Calculated properties

CaAuF6 (space group P-1)
functional: r2SCAN
mean Bader charge (Ca): 1.73 e
mean Bader charge (Au): 1.91 e
mean Bader charge (F): -0.61 e

monoclinic VF3 (vanadium trifluoride) (space group P21/c, No. 14)
functional: r²SCAN+U
mean Bader charge (V): 2.16 e
mean Bader charge (F): -0.72 e